Calculated properties

## ordered TiSTe$_{0.5}$Se$_{0.5}$, sheet
CHGNet 0.3.0 (machine-learned potential) results
remark: doubtful: the cell and its end members may not have kept one structure
mixing energy relative to isostructural TiSSe and TiSTe sheets: -4.188 meV atom⁻¹

## ordered TiSTe$_{0.25}$Se$_{0.75}$, sheet
LDA results
remark: doubtful: the cell and its end members may not have kept one structure
mixing energy relative to isostructural TiSSe and TiSTe sheets: -2.990 meV atom⁻¹